## Sb₂VZr₆ (space group P6̄2m)
DFT-r2SCAN results
computed VBM–CBM gap: 0.0 eV

## F₆Hg₃Se₂Ta (space group C2/m)
r²SCAN+rVV10 results
computed VBM–CBM gap: 0.1 eV

## P₂PtRb₃ (space group C2/c)
DFT-HSE06 results
computed VBM–CBM gap: 0.0 eV

## AlIn₂Sc (space group P4/mmm)
DFT-r2SCAN results
computed VBM–CBM gap: 0.0 eV

## GaGe₄Ni₂Sc₄ (space group C2/m)
DFT-r2SCAN results
computed VBM–CBM gap: 0.0 eV

## Ga₂Se₄Te (space group I4/m)
DFT-HSE06 results
computed VBM–CBM gap: 2.2 eV

## BiPd₂Se₃ (space group P3̄m1)
DFT-HSE06 results
computed VBM–CBM gap: 0.0 eV

## La3Ni4Sb4 (space group Immm)
DFT-r2SCAN results
computed VBM–CBM gap: 0.0 eV

## Br₈K₃Na₃Sc (space group R3̄m)
r²SCAN+rVV10 results
computed VBM–CBM gap: 0.7 eV

## Al₈Cu₄Eu (space group I4/mmm)
DFT-r2SCAN results
computed VBM–CBM gap: 0.0 eV

## CaLa₃Se₈Y₃ (space group R3̄m)
DFT-HSE06 results
computed VBM–CBM gap: 0.0 eV

## Ba4OS3 (space group Pmm2)
DFT-HSE06 results
computed VBM–CBM gap: 3.1 eV

## CrK₃Np₃S₈ (space group R3̄m)
r²SCAN+rVV10 results
computed VBM–CBM gap: 0.0 eV

## CsNdGeI6 (space group P312)
DFT-HSE06 results
remark: 4f levels left out
computed VBM–CBM gap: 3.5 eV

## EuI₂N₂Sr₃ (space group P3m1)
DFT-HSE06 results
computed VBM–CBM gap: 1.6 eV

## C2H8N2O3 (space group Pna21)
DFT-HSE06 results
computed VBM–CBM gap: 5.7 eV